Relaxed structures from a DFT study of interstitial H near the interface of HfO2 on GaAs(110)

They can include metastable forms and reference structures, such as a clean host or a free molecule. Learned potentials proposed many of the starting structures, and made any amorphous part.

A periodic cell (As48Ga48H5Hf39O78, charge -1), relaxed in r2SCAN:
218
Lattice="11.3358 0 0 0 12.0234 0 -0.0142 0.5917 27.5038" pbc="T T T"
As 7.05 0.114 0.005
Ga 8.189 2.273 0.106
As 1.234 0.104 0.301
As 6.787 4.29 0.262
Ga 2.827 2.034 0.446
As 1.334 4.026 0.423
Ga 8.706 10.375 0.455
As 7.273 8.404 0.602
Ga 2.662 10.165 0.578
As 1.303 8.088 0.705
Ga 2.618 6.021 0.811
Ga 7.961 6.154 1.233
Ga 5.827 0.179 2.206
As 9.801 2.186 2.2
Ga 11.33 0.229 2.399
As 4.254 2.085 2.446
Ga 5.595 4.144 2.412
Ga 11.312 4.085 2.441
As 4.278 10.255 2.4
As 4.301 6.219 2.51
H 7.057 6.244 2.546
Ga 5.699 8.265 2.495
As 9.99 6.138 2.554
As 9.945 10.247 2.55
Ga 11.253 8.205 2.682
Ga 8.501 2.164 4.312
As 1.394 0.212 4.442
As 7.075 0.172 4.354
As 7.066 4.144 4.416
As 1.452 4.153 4.414
Ga 2.842 10.253 4.415
Ga 2.887 2.147 4.464
Ga 2.842 6.191 4.482
Ga 8.492 6.153 4.486
As 7.108 8.208 4.506
Ga 8.49 10.225 4.512
As 1.454 8.214 4.556
As 9.919 2.19 6.349
Ga 5.683 0.178 6.372
Ga 0.021 4.185 6.404
Ga 5.682 4.171 6.438
As 4.245 10.215 6.436
Ga 0.001 0.194 6.468
As 4.266 2.171 6.482
As 4.277 6.189 6.482
As 9.929 6.183 6.489
Ga 0.009 8.19 6.534
Ga 5.674 8.216 6.473
As 9.941 10.201 6.497
Ga 8.508 2.191 8.359
As 1.46 4.192 8.389
As 7.111 12.189 8.37
As 1.407 0.186 8.498
Ga 2.845 2.17 8.479
As 7.084 4.187 8.455
Ga 2.871 6.196 8.494
Ga 8.511 6.192 8.475
As 1.448 8.189 8.515
As 7.089 8.206 8.481
Ga 2.835 10.218 8.451
Ga 8.537 10.19 8.503
As 9.974 2.209 10.338
Ga 5.676 12.196 10.346
Ga 0.064 4.205 10.37
Ga 5.631 4.183 10.445
As 4.241 2.16 10.491
As 4.261 6.213 10.528
As 9.931 6.179 10.468
Ga 0.056 8.148 10.533
Ga 5.649 8.239 10.463
As 4.202 10.223 10.475
As 9.995 10.165 10.514
Ga 0.021 12.214 10.547
As 7.279 12.191 12.213
Ga 8.499 2.284 12.257
As 1.523 4.175 12.336
As 7.032 4.198 12.442
Ga 8.388 6.219 12.371
As 7.027 8.236 12.467
Ga 8.572 10.129 12.502
Ga 2.742 10.217 12.498
Ga 2.912 2.136 12.588
As 1.46 8.12 12.573
As 1.367 12.238 12.645
Ga 2.974 6.148 12.655
Ga 5.676 12.112 13.939
As 10.018 2.339 14.209
Ga 11.327 4.498 14.156
As 9.677 6.244 14.417
Ga 11.183 8.2 14.419
As 4.159 10.238 14.415
Ga 5.698 4.167 14.529
Ga 5.649 8.255 14.518
As 4.344 2.072 14.573
Ga 11.129 12.231 14.634
As 9.797 10.196 14.682
As 4.302 6.188 14.756
H 8.968 2.396 15.298
O 1.173 5.059 15.425
O 6.503 11.692 15.592
H 6.594 8.485 15.739
O 7.032 4.134 15.95
O 0.41 8.024 16.313
O 0.087 0.727 16.515
Hf 4.376 11.94 16.621
Hf 8.334 5.629 16.736
Hf 1.565 6.259 16.83
O 8.664 7.912 17.21
O 9.069 3.832 17.309
Hf 10.247 9.081 17.328
O 6.533 6.312 17.421
Hf 7.243 11.625 17.383
O 3.088 1.2 17.472
O 5.862 1.208 17.464
O 2.745 10.763 17.477
Hf 6.932 2.88 17.618
O 3.238 7.499 17.622
O 8.534 1.326 17.688
Hf 10.397 2.346 17.657
O 2.889 4.93 17.719
O 5.096 3.794 17.837
O 5.385 10.523 17.768
O 8.992 10.677 17.817
O 0.222 5.532 18.034
Hf 4.642 5.954 18.008
Hf 1.301 12.196 18.061
O 1.087 2.474 18.203
Hf 3.217 3.03 18.385
Hf 3.716 9.302 18.475
O 8.717 5.97 18.739
O 0.092 10.424 18.657
Hf 7.42 7.588 18.927
O 10.643 7.949 19.04
O 10.814 0.938 19.134
O 5.283 7.774 19.22
O 7.248 11.81 19.488
Hf 10.551 5.948 19.639
Hf 9.319 11.712 19.616
O 7.168 3.233 19.652
O 10.423 3.463 19.674
O 2.169 9.076 19.851
O 7.707 9.296 19.87
O 1.937 0.677 19.987
O 4.355 2.149 20.03
O 4.936 5.24 19.967
O 2.262 3.748 20.053
O 4.216 10.374 20.214
Hf 0.727 2.414 20.448
Hf 0.178 9.164 20.363
Hf 6.288 10.487 20.653
O 7.256 6.84 20.823
Hf 8.783 3.403 20.938
O 8.933 1.261 20.981
Hf 5.542 3.457 20.967
O 0.686 6.399 21.017
O 10.148 10.612 21.078
Hf 3.497 0.601 21.244
O 9.412 5.294 21.215
Hf 5.266 6.792 21.27
O 3.297 7.076 21.44
Hf 2.266 5.173 21.552
O 5.429 12.107 21.614
O 10.063 8.052 21.663
Hf 3.139 9.174 21.739
O 5.309 8.83 21.869
O 0.164 1.293 22.096
O 0.884 3.707 22.106
O 7.224 4.345 22.114
O 4.121 4.303 22.227
O 1.157 8.929 22.213
O 7.544 10.859 22.336
O 2.895 1.892 22.565
Hf 8.184 6.269 22.58
O 3.055 11.071 22.568
O 5.93 2.319 22.695
Hf 9.216 9.575 22.739
Hf 9.67 0.901 22.88
O 9.327 3.002 22.862
Hf 0.219 7.261 23.059
O 5.884 6.514 23.179
O 7.762 8.272 23.342
O 1.781 5.881 23.366
Hf 6.255 12.278 23.41
O 10.003 6.064 23.586
Hf 0.929 2.444 23.767
O 10.034 11.148 23.797
Hf 4.223 3.056 23.946
Hf 5.814 8.657 23.912
O 3.555 8.819 23.926
Hf 7.613 3.19 24.034
O 7.909 1.142 24.053
O 10.308 8.621 24.158
O 5.541 10.609 24.299
O 4.581 0.965 24.477
O 7.811 5.339 24.481
O 10.708 1.45 24.624
Hf 3.388 11.402 24.567
O 1.723 12.492 24.667
O 2.433 3.23 24.834
O 4.011 5.06 24.771
O 0.191 4.239 24.892
O 5.915 3.534 24.998
O 0.962 7.321 25.122
Hf 5.819 5.689 25.217
Hf 2.04 5.272 25.291
O 1.032 9.917 25.304
Hf 9.812 5.123 25.371
Hf 11.312 11.652 25.401
O 5.659 7.63 25.558
Hf 2.602 8.552 25.675
O 8.796 3.376 25.798
Hf 10.761 8.527 26.087
O 3.459 10.339 26.323
O 3.126 6.768 26.438
O 9.899 6.776 26.448
O 10.03 10.422 26.596
H 3.88 2.593 26.806
H 6.351 9.006 26.919

A periodic cell (As48Ga48H5Hf39O78, net moment 1 μB), relaxed in r2SCAN:
218
Lattice="11.3358 0 0 0 12.0234 0 -0.0142 0.5917 27.5038" pbc="T T T"
Ga 8.183 2.259 0.087
As 6.79 4.314 0.242
As 1.26 0.101 0.297
Ga 2.856 2.03 0.425
As 1.349 4.021 0.429
Ga 8.39 6.104 0.536
Ga 8.713 10.373 0.487
Ga 2.656 10.138 0.574
As 1.272 8.063 0.728
As 7.348 8.315 0.655
Ga 2.622 6.024 0.81
Ga 5.855 0.184 2.205
As 9.804 2.152 2.183
Ga 0.034 0.273 2.395
As 4.294 2.107 2.424
Ga 0.009 3.99 2.445
Ga 5.641 4.163 2.422
As 4.321 10.244 2.371
As 9.654 5.711 2.508
As 4.327 6.213 2.502
Ga 5.708 8.243 2.509
As 9.966 10.353 2.568
H 10.502 7.181 2.807
Ga 0.126 8.511 2.797
Ga 8.521 2.155 4.306
As 1.448 0.237 4.43
As 7.085 0.169 4.364
As 1.474 4.186 4.408
Ga 2.923 2.184 4.458
As 7.027 4.104 4.456
Ga 8.405 6.099 4.545
Ga 2.884 6.215 4.493
As 7.126 8.197 4.492
Ga 8.514 10.231 4.52
Ga 2.96 10.317 4.45
As 1.602 8.298 4.65
As 9.938 2.196 6.34
Ga 5.728 0.208 6.406
Ga 0.038 4.189 6.397
As 9.956 6.2 6.441
Ga 0.036 0.208 6.455
As 4.262 2.166 6.5
Ga 5.661 4.157 6.483
As 4.294 6.195 6.499
Ga 0.039 8.22 6.539
Ga 5.697 8.217 6.482
As 4.316 10.247 6.476
As 9.961 10.217 6.498
As 7.148 0.188 8.39
Ga 8.541 2.206 8.369
As 1.466 4.2 8.386
As 1.413 0.185 8.5
Ga 2.84 2.17 8.492
As 7.108 4.196 8.458
Ga 2.877 6.204 8.507
Ga 8.533 6.204 8.452
As 1.458 8.196 8.528
As 7.114 8.215 8.479
Ga 2.851 10.225 8.461
Ga 8.559 10.202 8.512
As 9.994 2.218 10.348
Ga 0.077 4.215 10.375
Ga 5.645 4.19 10.447
Ga 5.689 12.205 10.353
As 4.251 2.168 10.491
As 4.274 6.219 10.531
As 9.942 6.185 10.455
Ga 0.064 8.154 10.545
Ga 5.661 8.244 10.461
As 4.216 10.229 10.48
As 10.005 10.169 10.523
Ga 0.029 12.216 10.553
As 7.285 12.197 12.222
Ga 8.506 2.288 12.26
As 1.535 4.183 12.338
As 7.04 4.203 12.444
Ga 8.394 6.224 12.361
As 7.033 8.239 12.465
Ga 8.574 10.133 12.507
Ga 2.749 10.218 12.502
Ga 2.918 2.142 12.589
As 1.466 8.124 12.581
As 1.377 12.24 12.645
Ga 2.982 6.154 12.663
Ga 5.673 12.116 13.941
As 10.027 2.342 14.21
Ga -0.006 4.503 14.152
As 9.676 6.246 14.412
Ga 11.182 8.202 14.421
As 4.163 10.237 14.419
Ga 5.698 4.17 14.525
Ga 5.659 8.257 14.52
As 4.343 2.077 14.577
Ga 11.131 12.23 14.627
As 9.797 10.198 14.685
As 4.31 6.193 14.763
H 8.977 2.398 15.299
O 1.169 5.065 15.425
O 6.492 11.693 15.597
H 6.608 8.49 15.737
O 7.026 4.135 15.953
O 0.404 8.027 16.321
O 0.079 0.726 16.515
Hf 4.369 11.941 16.622
Hf 8.329 5.626 16.733
Hf 1.558 6.264 16.83
O 8.661 7.904 17.211
O 9.067 3.833 17.308
Hf 10.24 9.076 17.331
O 6.528 6.312 17.426
Hf 7.235 11.627 17.384
O 3.078 1.2 17.473
O 5.851 1.207 17.471
O 2.728 10.761 17.478
Hf 10.387 2.341 17.642
Hf 6.921 2.879 17.615
O 3.23 7.501 17.629
O 8.526 1.325 17.682
O 2.882 4.93 17.713
O 5.088 3.794 17.845
O 5.373 10.524 17.78
O 8.98 10.67 17.815
O 0.221 5.538 18.042
Hf 4.633 5.955 18.001
Hf 1.292 12.199 18.06
O 1.077 2.476 18.204
Hf 3.204 3.033 18.382
Hf 3.7 9.307 18.475
O 8.711 5.963 18.743
O 0.065 10.429 18.68
Hf 7.419 7.584 18.923
O 10.805 0.946 19.132
O 10.626 7.946 19.055
O 5.275 7.777 19.226
O 7.249 11.806 19.491
Hf 10.541 5.938 19.641
Hf 9.323 11.701 19.607
O 7.155 3.231 19.651
O 10.416 3.472 19.676
O 2.148 9.073 19.863
O 7.696 9.289 19.879
O 1.923 0.678 19.987
O 4.336 2.147 20.036
O 4.913 5.241 19.973
O 2.247 3.757 20.053
O 4.193 10.379 20.216
Hf 0.716 2.416 20.439
Hf 0.159 9.159 20.375
Hf 6.272 10.486 20.638
O 7.246 6.833 20.822
Hf 8.774 3.398 20.927
O 8.927 1.258 20.975
Hf 5.524 3.46 20.958
O 0.662 6.394 21.041
O 10.129 10.608 21.092
Hf 3.487 0.589 21.237
O 9.4 5.29 21.226
Hf 5.253 6.807 21.253
O 3.281 7.07 21.45
Hf 2.256 5.171 21.559
O 5.42 12.106 21.609
O 10.038 8.043 21.687
Hf 3.117 9.167 21.742
O 5.284 8.835 21.875
O 0.155 1.283 22.087
O 0.882 3.7 22.116
O 7.21 4.34 22.11
O 4.098 4.279 22.235
O 1.133 8.923 22.238
O 7.53 10.856 22.334
O 2.881 1.868 22.579
Hf 8.169 6.266 22.574
O 3.051 11.061 22.569
O 5.926 2.314 22.694
Hf 9.188 9.577 22.743
Hf 9.66 0.894 22.867
O 9.317 2.994 22.855
Hf 0.192 7.252 23.07
O 5.86 6.508 23.171
O 7.734 8.268 23.338
O 1.766 5.895 23.383
Hf 6.254 12.269 23.4
O 9.984 6.05 23.61
Hf 0.934 2.417 23.749
O 10.024 11.141 23.804
Hf 4.208 3.039 23.948
Hf 5.793 8.645 23.915
O 3.526 8.818 23.943
O 7.903 1.138 24.046
Hf 7.581 3.183 23.992
O 10.242 8.597 24.191
O 5.535 10.601 24.302
O 4.584 0.956 24.481
O 7.797 5.322 24.474
O 10.704 1.446 24.619
Hf 3.411 11.384 24.557
O 1.712 12.436 24.664
O 2.417 3.209 24.84
O 3.987 5.046 24.771
O 0.174 4.218 24.894
O 5.902 3.527 24.995
Hf 5.797 5.676 25.189
O 0.867 7.271 25.181
Hf 2.021 5.251 25.29
O 0.95 9.866 25.336
Hf 9.8 5.078 25.364
Hf 11.299 11.667 25.4
O 5.681 7.616 25.565
Hf 2.545 8.542 25.674
O 8.795 3.367 25.778
Hf 10.717 8.564 26.097
O 3.42 10.315 26.31
O 3.098 6.769 26.428
O 9.705 6.767 26.552
O 10.007 10.427 26.605
H 3.909 2.601 26.786
H 6.427 8.942 26.967
As 7.031 0.682 27.5

A periodic cell (As48Ga48H5Hf39O78, net moment 1 μB), relaxed in r2SCAN:
218
Lattice="11.3358 0 0 0 12.0234 0 -0.0142 0.5917 27.5038" pbc="T T T"
Ga 8.208 2.274 0.104
As 1.244 0.109 0.297
As 6.902 4.375 0.292
Ga 2.838 2.039 0.426
As 1.341 4.037 0.426
Ga 8.694 10.376 0.48
Ga 2.658 10.16 0.568
Ga 8.511 6.164 0.653
As 1.298 8.083 0.712
As 7.344 8.323 0.66
Ga 2.635 6.031 0.8
Ga 5.84 0.188 2.194
As 9.82 2.179 2.195
Ga 0.021 0.231 2.401
As 4.29 2.114 2.411
Ga 5.659 4.165 2.42
As 4.303 10.248 2.366
Ga 0.005 4.067 2.457
As 10.02 6.136 2.541
As 4.327 6.209 2.506
Ga 5.704 8.251 2.513
As 9.963 10.254 2.555
Ga 11.278 8.218 2.699
H 7.32 6.237 2.913
As 7.071 0.174 4.35
Ga 8.531 2.14 4.309
As 1.43 0.214 4.429
Ga 2.921 2.156 4.446
As 7.058 4.093 4.445
As 1.474 4.151 4.417
Ga 8.399 6.156 4.386
Ga 2.871 10.247 4.402
Ga 2.86 6.189 4.484
As 7.085 8.258 4.529
Ga 8.513 10.251 4.514
As 1.476 8.214 4.561
As 9.93 2.183 6.345
Ga 5.69 0.178 6.381
Ga 0.01 4.192 6.387
As 9.895 6.186 6.41
As 4.245 10.221 6.437
Ga 0.025 0.195 6.459
As 4.265 2.164 6.482
Ga 5.669 4.167 6.471
As 4.276 6.187 6.489
Ga 0 8.185 6.521
Ga 5.656 8.217 6.507
As 9.951 10.208 6.496
Ga 8.512 2.187 8.358
As 1.442 4.198 8.377
Ga 8.508 6.192 8.439
As 7.114 12.189 8.372
As 1.403 0.186 8.499
Ga 2.832 2.173 8.475
As 7.089 4.184 8.46
Ga 2.86 6.195 8.5
As 1.434 8.184 8.507
As 7.093 8.209 8.486
Ga 2.823 10.216 8.451
Ga 8.541 10.194 8.505
As 9.97 2.209 10.338
Ga 5.667 12.196 10.344
Ga 0.057 4.206 10.368
Ga 5.625 4.183 10.448
As 9.924 6.179 10.442
As 4.232 2.163 10.484
As 4.256 6.213 10.525
Ga 0.048 8.147 10.531
Ga 5.643 8.239 10.466
As 4.194 10.221 10.47
As 9.991 10.165 10.515
Ga 0.014 12.214 10.55
As 7.268 12.191 12.21
Ga 8.489 2.283 12.255
As 1.515 4.176 12.333
As 7.025 4.199 12.442
Ga 8.381 6.22 12.355
As 7.02 8.235 12.466
Ga 8.563 10.129 12.502
Ga 2.734 10.215 12.498
Ga 2.903 2.138 12.586
As 1.451 8.12 12.57
As 1.361 12.237 12.643
Ga 2.965 6.149 12.655
Ga 5.665 12.112 13.936
As 10.009 2.338 14.206
Ga 11.316 4.498 14.152
As 9.665 6.245 14.406
Ga 11.172 8.199 14.416
As 4.15 10.236 14.414
Ga 5.688 4.169 14.528
Ga 5.642 8.253 14.519
As 4.334 2.074 14.571
Ga 11.12 12.23 14.629
As 9.787 10.197 14.682
As 4.291 6.19 14.757
H 8.956 2.395 15.293
O 1.155 5.055 15.428
O 6.487 11.693 15.593
H 6.589 8.483 15.738
O 7.021 4.137 15.953
O 0.401 8.024 16.314
O 0.08 0.73 16.514
Hf 4.368 11.942 16.619
Hf 8.326 5.628 16.733
Hf 1.562 6.262 16.823
O 8.66 7.907 17.211
O 9.066 3.835 17.305
Hf 10.24 9.077 17.328
O 6.527 6.313 17.429
Hf 7.235 11.628 17.381
O 3.082 1.203 17.473
O 5.855 1.21 17.466
O 2.732 10.765 17.479
Hf 10.39 2.345 17.643
Hf 6.924 2.882 17.618
O 3.233 7.503 17.629
O 8.53 1.326 17.687
O 2.886 4.931 17.712
O 5.091 3.797 17.849
O 5.375 10.526 17.775
O 8.98 10.672 17.814
O 0.23 5.544 18.044
Hf 4.635 5.957 18.01
Hf 1.295 12.203 18.06
O 1.081 2.48 18.203
Hf 3.209 3.035 18.383
Hf 3.705 9.309 18.475
O 8.714 5.966 18.743
O 0.07 10.433 18.674
Hf 7.42 7.586 18.928
O 10.809 0.95 19.133
O 10.631 7.952 19.052
O 5.278 7.775 19.231
O 7.249 11.809 19.489
Hf 10.546 5.945 19.64
Hf 9.324 11.709 19.603
O 7.158 3.236 19.656
O 10.418 3.477 19.675
O 2.154 9.08 19.861
O 7.697 9.292 19.882
O 1.93 0.684 19.987
O 4.344 2.152 20.04
O 4.916 5.242 19.979
O 2.254 3.758 20.053
O 4.202 10.381 20.217
Hf 0.719 2.422 20.438
Hf 0.165 9.167 20.371
Hf 6.278 10.493 20.645
O 7.25 6.835 20.826
Hf 8.778 3.405 20.93
O 8.93 1.264 20.975
Hf 5.53 3.463 20.966
O 0.671 6.397 21.038
O 10.133 10.615 21.087
Hf 3.491 0.598 21.241
O 9.409 5.296 21.229
Hf 5.26 6.806 21.264
O 3.288 7.076 21.447
Hf 2.265 5.174 21.556
O 5.425 12.115 21.615
O 10.045 8.048 21.682
Hf 3.125 9.173 21.74
O 5.293 8.836 21.876
O 0.163 1.29 22.087
O 0.888 3.707 22.113
O 7.218 4.347 22.118
O 4.108 4.29 22.243
O 1.14 8.929 22.233
O 7.535 10.863 22.338
O 2.893 1.877 22.584
Hf 8.18 6.271 22.579
O 3.055 11.067 22.571
O 5.932 2.324 22.708
Hf 9.196 9.583 22.74
Hf 9.666 0.901 22.866
O 9.323 2.999 22.855
Hf 0.203 7.256 23.063
O 5.87 6.512 23.184
O 7.743 8.274 23.339
O 1.78 5.897 23.379
Hf 6.259 12.279 23.407
O 9.994 6.059 23.616
Hf 0.94 2.429 23.749
O 10.03 11.148 23.801
Hf 5.803 8.656 23.915
O 3.536 8.817 23.936
Hf 4.224 3.051 23.961
Hf 7.597 3.19 24.008
O 7.911 1.144 24.05
O 10.257 8.607 24.182
O 5.537 10.609 24.303
O 4.591 0.966 24.491
O 7.811 5.333 24.482
O 10.709 1.456 24.616
Hf 3.41 11.398 24.559
O 1.717 12.456 24.669
O 2.425 3.224 24.836
O 4.009 5.051 24.788
O 0.182 4.231 24.895
O 5.921 3.538 25.019
Hf 5.821 5.691 25.203
O 0.888 7.284 25.166
Hf 2.034 5.262 25.288
O 0.965 9.884 25.326
Hf 9.814 5.097 25.378
Hf 11.302 11.677 25.399
O 5.689 7.63 25.568
Hf 2.557 8.546 25.663
O 8.814 3.378 25.785
Hf 10.734 8.578 26.087
O 3.423 10.323 26.308
O 3.117 6.778 26.423
O 9.743 6.791 26.559
O 10.012 10.435 26.603
H 3.888 2.6 26.783
H 6.43 8.879 26.968
As 7.038 0.707 27.499

A periodic cell (As48Ga48H5Hf39O78, net moment 1 μB), relaxed in r2SCAN:
218
Lattice="11.3358 0 0 0 12.0234 0 -0.0142 0.5917 27.5038" pbc="T T T"
Ga 8.209 2.276 0.111
As 1.251 0.13 0.287
As 6.9 4.38 0.283
Ga 2.849 2.056 0.425
As 1.318 4.027 0.421
Ga 8.702 10.381 0.501
Ga 8.5 6.178 0.627
As 7.328 8.337 0.605
Ga 2.638 10.166 0.565
As 1.281 8.085 0.719
Ga 2.602 6.023 0.796
Ga 5.849 0.192 2.193
As 9.817 2.181 2.198
Ga 0.037 0.248 2.393
As 4.303 2.126 2.416
Ga 5.662 4.182 2.407
Ga 5.626 8.247 2.413
As 4.282 10.268 2.365
Ga 11.318 4.082 2.452
As 4.294 6.198 2.498
As 9.964 6.123 2.558
As 9.986 10.283 2.566
Ga 11.243 8.204 2.704
H 8.241 8.199 2.976
Ga 8.521 2.162 4.307
As 7.25 8.201 4.282
As 1.436 0.228 4.429
As 7.068 0.193 4.359
Ga 2.929 2.168 4.449
As 7.067 4.134 4.429
As 1.467 4.152 4.411
Ga 2.86 10.252 4.409
Ga 8.516 6.081 4.53
Ga 2.85 6.187 4.495
Ga 8.543 10.307 4.536
As 1.468 8.213 4.553
As 9.929 2.187 6.346
Ga 5.687 0.182 6.386
Ga 0.043 4.169 6.408
Ga 5.687 8.209 6.449
As 4.26 10.215 6.423
Ga 0.035 0.207 6.462
As 4.274 2.173 6.485
Ga 5.681 4.171 6.458
As 4.284 6.187 6.482
As 9.956 6.174 6.491
Ga 0.025 8.198 6.531
As 9.966 10.216 6.519
Ga 8.518 2.189 8.363
As 1.467 4.19 8.395
Ga 2.844 10.217 8.448
As 7.12 12.19 8.374
As 1.419 0.189 8.498
Ga 2.853 2.17 8.486
As 7.095 4.185 8.457
Ga 2.874 6.197 8.502
Ga 8.515 6.192 8.476
As 1.454 8.189 8.515
As 7.106 8.21 8.461
Ga 8.549 10.196 8.518
As 9.979 2.208 10.341
Ga 0.067 4.204 10.376
Ga 5.636 4.183 10.449
Ga 5.681 12.196 10.35
As 4.248 2.16 10.494
As 4.269 6.214 10.526
As 9.937 6.179 10.464
Ga 0.06 8.149 10.537
Ga 5.657 8.24 10.452
As 4.209 10.221 10.469
As 10.002 10.166 10.521
Ga 0.026 12.214 10.549
As 7.28 12.19 12.217
Ga 8.498 2.283 12.259
As 1.527 4.176 12.338
As 7.034 4.199 12.444
Ga 8.389 6.22 12.369
As 7.029 8.236 12.46
Ga 8.573 10.128 12.507
Ga 2.745 10.214 12.497
Ga 2.912 2.137 12.59
As 1.461 8.12 12.575
As 1.371 12.236 12.644
Ga 2.976 6.15 12.657
Ga 5.671 12.111 13.939
As 10.02 2.339 14.209
Ga 11.326 4.499 14.155
As 9.674 6.244 14.417
Ga 11.18 8.2 14.421
As 4.158 10.235 14.415
Ga 5.695 4.168 14.529
Ga 5.653 8.253 14.515
As 4.341 2.073 14.575
Ga 11.127 12.229 14.631
As 9.795 10.195 14.686
As 4.303 6.191 14.759
H 8.967 2.394 15.296
O 1.167 5.06 15.428
O 6.492 11.693 15.596
H 6.604 8.484 15.731
O 7.024 4.135 15.956
O 0.405 8.026 16.32
O 0.081 0.727 16.516
Hf 4.369 11.941 16.62
Hf 8.328 5.627 16.738
Hf 1.561 6.263 16.83
O 8.661 7.904 17.215
O 9.066 3.832 17.31
Hf 10.241 9.075 17.333
O 6.528 6.313 17.431
Hf 7.235 11.625 17.384
O 3.081 1.201 17.474
O 5.854 1.208 17.47
O 2.731 10.763 17.48
Hf 10.389 2.343 17.645
Hf 6.924 2.879 17.62
O 3.234 7.501 17.631
O 8.529 1.324 17.688
O 2.886 4.93 17.716
O 5.091 3.795 17.849
O 5.374 10.523 17.775
O 8.979 10.669 17.816
O 0.225 5.54 18.045
Hf 4.636 5.955 18.011
Hf 1.295 12.201 18.061
O 1.08 2.478 18.204
Hf 3.209 3.033 18.385
Hf 3.704 9.307 18.477
O 8.713 5.963 18.748
O 0.067 10.431 18.678
Hf 7.42 7.584 18.931
O 10.809 0.947 19.134
O 10.63 7.948 19.056
O 5.277 7.773 19.233
O 7.249 11.806 19.492
Hf 10.545 5.941 19.644
Hf 9.324 11.706 19.605
O 7.156 3.234 19.658
O 10.418 3.475 19.677
O 2.151 9.078 19.862
O 7.697 9.29 19.886
O 1.929 0.682 19.988
O 4.344 2.15 20.041
O 4.917 5.239 19.98
O 2.253 3.756 20.055
O 4.202 10.377 20.218
Hf 0.718 2.419 20.439
Hf 0.162 9.164 20.375
Hf 6.277 10.49 20.648
O 7.249 6.833 20.829
Hf 8.776 3.402 20.932
O 8.928 1.26 20.975
Hf 5.528 3.46 20.969
O 0.669 6.395 21.041
O 10.13 10.612 21.09
Hf 3.489 0.596 21.242
O 9.407 5.293 21.233
Hf 5.258 6.803 21.264
O 3.286 7.073 21.45
Hf 2.263 5.172 21.559
O 5.422 12.111 21.618
O 10.041 8.045 21.686
Hf 3.122 9.17 21.741
O 5.289 8.833 21.88
O 0.159 1.286 22.087
O 0.885 3.704 22.114
O 7.217 4.342 22.12
O 4.105 4.285 22.245
O 1.137 8.925 22.235
O 7.532 10.86 22.342
O 2.889 1.875 22.583
Hf 8.176 6.268 22.582
O 3.052 11.065 22.569
O 5.929 2.319 22.71
Hf 9.192 9.579 22.744
Hf 9.662 0.896 22.866
O 9.32 2.994 22.857
Hf 0.198 7.253 23.067
O 5.871 6.505 23.181
O 7.738 8.271 23.346
O 1.776 5.895 23.382
Hf 6.255 12.275 23.411
O 9.99 6.057 23.621
Hf 0.937 2.424 23.748
O 10.028 11.145 23.803
Hf 5.796 8.651 23.917
O 3.526 8.822 23.938
Hf 4.219 3.044 23.963
Hf 7.596 3.186 24.011
O 7.908 1.14 24.052
O 10.251 8.604 24.186
O 5.533 10.604 24.306
O 4.584 0.959 24.492
O 7.81 5.328 24.485
O 10.706 1.453 24.616
Hf 3.406 11.388 24.559
O 1.714 12.449 24.665
O 2.42 3.216 24.839
O 4.002 5.045 24.788
O 0.177 4.225 24.891
O 5.917 3.532 25.018
Hf 5.814 5.683 25.199
O 0.88 7.281 25.169
Hf 2.029 5.255 25.289
O 0.96 9.88 25.328
Hf 9.813 5.092 25.382
Hf 11.3 11.676 25.4
O 5.654 7.618 25.563
Hf 2.552 8.54 25.667
O 8.812 3.374 25.788
Hf 10.729 8.582 26.091
O 3.414 10.318 26.313
O 3.102 6.769 26.426
O 9.742 6.787 26.569
O 10.016 10.441 26.609
H 3.902 2.634 26.786
H 6.515 8.955 26.841
As 7.042 0.708 27.501
